{"formula": "gaseous C7H5F2 (SMILES F[C](F)c1ccccc1)", "xc": "ωB97M-V//ωB97X-D3(BJ)", "remark": "not checked against measurements", "adiabatic electron affinity [eV]": 1.02}
{"formula": "gaseous SiF4(thf)", "case": "name: tetrafluoro(tetrahydrofuran)silicon", "xc": "PBE0-D3(BJ)//ωB97X-D3(BJ)", "remark": "not checked against measurements; the ion is at best metastable; a dipole-bound anion wouldn't show in this basis", "adiabatic electron affinity (the anion is in loosely held pieces) [eV]": -0.12}
{"formula": "gaseous Ir(dmae)", "case": "name: (2-dimethylaminoethoxo)iridium", "xc": "r2SCAN-D4//ωB97X-D3(BJ)", "remark": "not checked against measurements; a ground state's spin is unsure", "adiabatic electron affinity [eV]": 0.75, "anion vertical detachment energy [eV]": 1.06}
{"formula": "gaseous AlMe2(OMe)", "case": "name: methoxodimethylaluminium", "xc": "ωB97M-V//ωB97X-D3(BJ)", "remark": "not checked against measurements; the ion is at best metastable", "adiabatic electron affinity [eV]": -0.21, "anion vertical detachment energy [eV]": 0.57}
{"formula": "gaseous CH3NHC(CH2)CHC(O)CH3", "xc": "ωB97M-V//ωB97X-D3(BJ)", "remark": "not checked against measurements", "adiabatic electron affinity [eV]": 1.82}
{"formula": "gaseous ZnMe(SMe2)", "case": "name: (dimethyl sulfide)(methyl)zinc", "xc": "ωB97M-V//ωB97X-D3(BJ)", "remark": "not checked against measurements", "adiabatic electron affinity (the anion is in loosely held pieces) [eV]": 0.85}
{"formula": "gaseous MeSO3H", "case": "name: methanesulfonic acid", "xc": "B2GP-PLYP-D3(BJ)//ωB97X-D3(BJ)", "remark": "not checked against measurements", "adiabatic electron affinity (the anion is in loosely held pieces) [eV]": 0.14, "anion vertical detachment energy (the anion is in loosely held pieces) [eV]": 4.03}
{"formula": "gaseous ZnMe(NiPr2)", "case": "name: (diisopropylamido)(methyl)zinc", "xc": "ωB97M-V//ωB97X-D3(BJ)", "remark": "not checked against measurements; the ion is at best metastable", "adiabatic electron affinity [eV]": -0.44, "anion vertical detachment energy [eV]": 0.50}
{"formula": "gaseous CoF2(NH2)", "case": "name: amidodifluorocobalt", "xc": "B2GP-PLYP-D3(BJ)//ωB97X-D3(BJ)", "remark": "not checked against measurements; a structure keeps a stray imaginary mode", "adiabatic electron affinity [eV]": 3.00}
{"formula": "gaseous ScCl(SMe)", "case": "name: chloro(methanethiolato)scandium", "xc": "ωB97M-V//ωB97X-D3(BJ)", "remark": "not checked against measurements", "adiabatic electron affinity [eV]": 1.24}
{"formula": "gaseous Si(CH2Ph)F2", "case": "name: (benzyl)difluorosilicon", "xc": "ωB97M-V//ωB97X-D3(BJ)", "remark": "not checked against measurements", "adiabatic electron affinity [eV]": 2.04}
{"formula": "gaseous ZnEt(NiPr2)", "case": "name: (diisopropylamido)(ethyl)zinc", "xc": "r2SCAN-D4//ωB97X-D3(BJ)", "remark": "not checked against measurements; the ion is at best metastable", "adiabatic electron affinity [eV]": -0.31, "anion vertical detachment energy [eV]": 0.48}